First-principles data

## PbSi$_{3}$C$_{2}$Ge$_{2}$ in Cmm2
GFN1-xTB (tight binding) results
N(E) within ~0.2 eV of E$_{F}$: 0.245 states/eV per atom

## GaYN$_{2}$ in P3m1
LDA results
lowest zone-centre optic mode frequency (negative when imaginary): 120.5 cm⁻¹

## Co3PdSi4 in R3, +1.5% uniaxial strain along [0001]
SevenNet-l3i5 (machine-learned potential) results
E$_{strained}$ − E$_{unstrained}$: 1.162 meV per atom
uniaxial stress σ (positive in tension): 2.111 GPa

## Al$_{12}$CuAgIr$_{2}$ in P3m1, at 20 GPa
vdW-DF-C09 results
N(E) within ~0.4 eV of E$_{F}$: 0.307 states/eV per atom

## ordered Ga$_{0.2}$Al$_{0.8}$Sb in R3m
r2SCAN+D3(BJ) results
remark: doubtful
static k value: 12.2

## BiCa$_{4}$I$_{5}$ in I4/mmm
HSE06@PBE results
calculated minimum vertical band gap: 2.554 eV

## AlBN$_{2}$ in Cm
PBE results
lowest zone-centre optic mode frequency (negative when imaginary): 123.6 cm⁻¹
direction-averaged optical dielectric constant: 5.128
isotropically averaged refractive index n(λ → ∞): 2.264

## BiAu$_{5}$ in R32
PET-MAD-S 1.6 (machine-learned potential) results
remark: doubtful: it relaxed to a cell whose proportions differ from the given one's by over 8%
atomic volume: 19.4 Å^3/atom